Compound, Symmetry, Case, Method, Remark, Result
PtS2(111), "Pa-3, #205", 10.1 Å thick film, r2SCAN, -, surface energy 0.39 J/m^2
Na5Ba3Cs4, "Amm2, #38", -, MS2, doubtful: it includes the strain energy of another functional's geometry, "energy of mixing ΔE_mix (reference states: CsBa2 and CsNa2, both in space group P63/mmc) 36.40 meV/atom"